compound & system & functional & remark & result \\
\hline
rutile TiO$_2$ with 2 Ti replaced by Y and 1 oxygen vacancy in a supercell of 8 formula units & lowest-energy ordering sampled, (110) thin film, biaxial misfit strain of 0%, Imm2 structure & r2SCAN+rVV10 & not checked against measurements; for one orientation of the dopants & calculated bandgap energy 2.96 eV \\
Pca2₁ HfO$_2$ with 18.8% Ce on the cation sites & fully relaxed, single Hf$_{26}$Ce$_6$O$_{64}$ SQS & HSE & not checked against measurements & calculated bandgap energy (counting any defect levels) 3.93 eV \\
perovskite BaSnO3 & (110) film at 0% biaxial strain, space group Pm-3m & DD-PBE0 on r2SCAN+rVV10 geometries & not checked against measurements & calculated bandgap energy 2.90 eV \\
polar orthorhombic (Pca21) ZrO2 with Y on 6.25% of the cation sites and Ta on 6.25% of the cation sites & (001) film at -2% biaxial strain, one quasi-random Zr28Y2Ta2O64 cell, lowest unconstrained path found for polarization reversal in 32 formula units & HSE06 on r2SCAN+rVV10 geometries & - & calculated bandgap energy (at the transition state) 5.31 eV \\